[ωB97X] YK2SbS4 (space group P2/m, No. 10), neutral antisite antimony on the sulfur sublattice (next to 2 Sb and 1 Y), 32-atom cell (remark: doubtful: the cells may be in different spin or electronic states, so their differences needn't come from the stated change): calculated maximum gap around the Fermi energy = 4.464 eV
[HSE06] TiGe3O8 (space group Pmmm, No. 47), antimony at the germanium position (site 2 of 3), 1 in 9 (remark: doubtful: the moment doesn't fit the electron count, so bands are partly filled on this k-mesh): calculated maximum gap around the Fermi energy = 2.424 eV, calculated E_gap (HOMO-LUMO) = 0.000 eV, M_tot per cell = 0.748 Bohr magnetons, maximum atom-resolved spin moment = 0.281 Bohr magnetons
[DSH] KHO (space group P21/c), neutral He interstitial, 24-atom cell: calculated maximum gap around the Fermi energy = 8.489 eV, calculated E_gap (HOMO-LUMO) = 8.489 eV
[HSE06] WInO4F (space group C2/m, No. 12): calculated maximum gap around the Fermi energy = 6.146 eV, calculated E_gap (HOMO-LUMO) = 6.146 eV